We ran DFT (r2SCAN) on the indium gallium aluminum phosphide In2Ga3AlP6 (P3m1, no. 156) (lattice fixed to that of In2Ga3AlAs6) and found that its computed band gap is 0.76 eV. When ordered Zr0.125Ti0.875Si (Pmmm, no. 47) is calculated with rSCAN, the computed band gap is 0.00 eV.